{"formula": "BaCa2LaIr", "sg": "P4/mmm", "xc": "DFT (r2SCAN)", "electric field gradient (EFG) Vzz at iridium nuclei [×10²¹ V/m²]": 26.4, "EFG asymmetry parameter η at the Ir site": 0.00, "magnitude of e²qQ/h at the Ir site [MHz]": 522, "highest ν_NQR(Ir) [MHz]": 261}
{"formula": "trigonal KHgCrCl6", "sg": "P-31c", "xc": "r2SCAN+U+rVV10", "electric field gradient (EFG) Vzz at mercury nuclei [×10²¹ V/m²]": 6.29, "EFG asymmetry parameter η at the Hg site": 0.01}
{"formula": "monoclinic BiOs2O6", "sg": "C2/c", "xc": "DFT (r2SCAN)", "electric field gradient (EFG) Vzz at osmium nuclei [×10²¹ V/m²]": 17.0, "EFG asymmetry parameter η at the Os site": 0.76}
{"formula": "Ag2Au2Zn3", "sg": "C2/m", "xc": "DFT (r2SCAN)", "electric field gradient (EFG) Vzz at gold nuclei [×10²¹ V/m²]": 4.09, "EFG asymmetry parameter η at the Au site": 0.84, "magnitude of e²qQ/h at the Au site [MHz]": 54.1, "highest ν_NQR(Au) [MHz]": 30.1}